| crystal | symmetry | theory | nearest neighbours (Cu–Br) [Å] | nearest neighbours (Pu–Br) [Å] | nearest neighbours (K–Br) [Å] |
|---|---|---|---|---|---|
| KCuPuBr$_5$ | C2/c | r²SCAN+U | 2.43 | 2.88 | 3.28 |